First-principles data

mBEEF predicts that Hg₆S₂SeTe₃ [No. 47] has a calculated bandgap of 0.00 eV.
HSE12 gives Ba₃Cu₆SiGe₂ [No. 12] (+2.25% biaxial strain in the (001) plane) a calculated bandgap of 0.00 eV.
B1WC predicts that InGeP [No. 156] (+0.75% biaxial strain in the (0001) plane) has a calculated bandgap of 0.71 eV.
optB88-vdW+SOC predicts that GaPdMn₂N [No. 123] (remark: not the ground state) has a calculated bandgap of 0.00 eV.
HSE predicts that Sr3NiPtO6 [R-3c] has a calculated bandgap of 4.12 eV.
DD-RSH-CAM predicts that PtSeO₄ [No. 63] (at 5 GPa) (remark: doubtful: the step to a band edge, which was taken from another method's bands, may not hold here) has a calculated bandgap of 2.16 eV.
HSE gives MnFe₂Co₄Pt₂ [No. 156] (-1% biaxial strain in the (0001) plane) a calculated bandgap of 0.00 eV.
DD-RSH-CAM predicts that C6H12 [P21/c] (at 2 GPa) has a calculated bandgap of 10.61 eV.
r2SCAN+rVV10 predicts that ZrNb₃Se₈ [No. 166] (on the lattice of ZrTi3Se8) has a calculated bandgap of 0.00 eV.
evGW@r2SCAN predicts that C₁₀H₁₆N₂O₂ [No. 2] (at 0.5 GPa) has a calculated bandgap of 6.01 eV.
LDA gives Sc₇Ni₂Te₂ [No. 44] a calculated bandgap of 0.00 eV.
WC gives CoPtPd2Si4 [Pm] a calculated bandgap of 0.00 eV.
HSEsol gives Ce2PdPt5Al4 [Cmmm] (on the lattice of Ca2PdPt5Al4) a calculated bandgap of 0.00 eV.
HSE predicts that Pt₄MgGa₅ [No. 8] (+2% uniaxial strain along [001]) has a calculated bandgap of 0.00 eV.
HSE gives Zr₂AuIn₃ [No. 166] a calculated bandgap of 0.00 eV.
PBEsol+DMFT predicts that CrNi6Sb [P4/mmm] (-1.6% uniaxial strain along [110]) has a calculated bandgap of 0.00 eV.